Simulation summary

Q: What does DFT (PBE) give for the (10-10) surface of wurtzite CdSe in P63mc (11.4 Å film)?
A: The surface energy is 0.2 J/m2.

Q: What does MACE-MPA-0 (machine-learned potential) give for the (100) surface of HfGeO4 in Cmmm (13.0 Å film)?
A: The surface energy is 0.7 J/m2.

Q: What does DFT-LDA give for m-HfO2(001) (t_film = 13.1 Å) (remark: doubtful: it includes the strain energy of another functional's geometry)?
A: The surface energy is 2.0 J/m2.

Q: What does DFT (PBEsol) give for WMoSi4(100) in Cmmm (t_film = 6.7 Å) (remark: doubtful: it includes the strain energy of another functional's geometry)?
A: The surface energy is 2.5 J/m2.

Task: estimate the PBE+D3(BJ) result for GaAl2As3(100) in I-4m2 (t_film = 8.0 Å) (remark: doubtful: it includes the strain energy of another functional's geometry).
Answer: surface energy 0.9 J/m2

Q: What does MACE-MPA-0 (machine-learned potential) give for AlNbO4(010) in Pbcn (t_film = 16.9 Å)?
A: The surface energy is 0.9 J/m2.

Task: estimate the DFT (PBEsol) result for NbMoAs2(11-20) in P-6m2 (t_film = 7.9 Å).
Answer: surface energy 1.4 J/m2

Q: What does DFT (PBEsol) give for SrAu2As2(100) in P4/nmm (t_film = 6.8 Å)?
A: The surface energy is 0.6 J/m2.

Task: estimate the DFT (PBE) result for Hg2SSe(11-20) in P3m1 (t_film = 8.5 Å) (remark: doubtful: it includes the strain energy of another functional's geometry).
Answer: surface energy 0.1 J/m2

Q: What does DFT-LDA give for hexagonal TaSi2(0001) (t_film = 10.9 Å) (remark: doubtful: it includes the strain energy of another functional's geometry)?
A: The surface energy is 2.7 J/m2.

Q: What does r2SCAN meta-GGA give for PtPdSi2(010) in Pmc21 (t_film = 6.0 Å)?
A: The surface energy is 2.0 J/m2.

Task: estimate the r2SCAN meta-GGA result for Zn6SeTe5(100) in C2 (t_film = 6.4 Å) (remark: doubtful: it includes the strain energy of another functional's geometry).
Answer: surface energy 0.3 J/m2

Q: What does LDA (VWN) give for Li2PdIn(110) in F-43m (t_film = 8.9 Å) (remark: doubtful: it includes the strain energy of another functional's geometry)?
A: The surface energy is 1.1 J/m2.

Q: What does PET-OMat-S (machine-learned potential) give for the (001) surface of CoAl6 in Immm (9.8 Å film)?
A: The surface energy is 0.8 J/m2.

Q: What does DFT (PBEsol) give for PbGeO3(001) in C2/m (t_film = 13.4 Å)?
A: The surface energy is 0.4 J/m2.

Task: estimate the DFT-LDA result for Zr6CN5(100) in C2/m (t_film = 14.5 Å).
Answer: surface energy 2.9 J/m2

Q: What does r2SCAN+D3(BJ) give for high-pressure rhombohedral KO3Cl(11-20) (t_film = 17.1 Å)?
A: The surface energy is 0.3 J/m2.

Task: estimate the r2SCAN meta-GGA result for TiIrSi2(010) in Pmc21 (t_film = 14.0 Å) (remark: doubtful: it includes the strain energy of another functional's geometry).
Answer: surface energy 1.6 J/m2

Task: estimate the SCAN result for trigonal Te(0001) (t_film = 11.9 Å) (remark: doubtful: it includes the strain energy of another functional's geometry).
Answer: surface energy 0.4 J/m2

Task: estimate the BLYP result for rock-salt ScBi(001) in Fm-3m (t_film = 8.9 Å).
Answer: surface energy 0.3 J/m2

Q: What does r2SCAN meta-GGA give for PtNi4Al5(110) in P4/mmm (t_film = 4.1 Å) (remark: doubtful: it includes the strain energy of another functional's geometry)?
A: The surface energy is 1.7 J/m2.

Q: What does DFT-LDA give for Na2Au(101) in I4/mcm (t_film = 8.7 Å)?
A: The surface energy is 0.5 J/m2.

Q: What does DFT (PBE) give for InGaBiI(10-10) in P63mc (t_film = 4.4 Å)?
A: The surface energy is 0.1 J/m2.

Q: What does DFT (PBE) give for CdBiS2Br(100) in C2/m (t_film = 13.2 Å)?
A: The surface energy is 0.3 J/m2.

Q: What does DFT (PBE) give for Ge4SiC3(11-20) in P3m1 (t_film = 5.0 Å)?
A: The surface energy is 0.8 J/m2.

Task: estimate the MEAM (force field) result for D024 TiPd3(0001) (t_film = 6.8 Å).
Answer: surface energy 2.0 J/m2

Q: What does MS2 give for BiNbTe4(110) in Imma (t_film = 5.7 Å) (remark: doubtful: it includes the strain energy of another functional's geometry)?
A: The surface energy is 0.2 J/m2.

Task: estimate the DFT-LDA result for MoP2(100) in C2/m (t_film = 14.9 Å) (remark: doubtful: it includes the strain energy of another functional's geometry).
Answer: surface energy 1.9 J/m2

Task: estimate the DFT (PBE) result for Cu3Al2(100) in C2/m (t_film = 7.1 Å) (remark: doubtful: it includes the strain energy of another functional's geometry).
Answer: surface energy 1.4 J/m2

Q: What does DFT (PBEsol) give for MnBi(10-10) in P63/mmc (t_film = 3.7 Å) (remark: doubtful: it includes the strain energy of another functional's geometry)?
A: The surface energy is 0.8 J/m2.

Task: estimate the DFT (PBEsol) result for the (001) surface of MgCuAl2 in Cmcm (7.0 Å film).
Answer: surface energy 1.6 J/m2

Task: estimate the DFT (PBE) result for thortveitite-type Cd2As2O7(110) (t_film = 16.4 Å) (remark: doubtful: it includes the strain energy of another functional's geometry).
Answer: surface energy 0.4 J/m2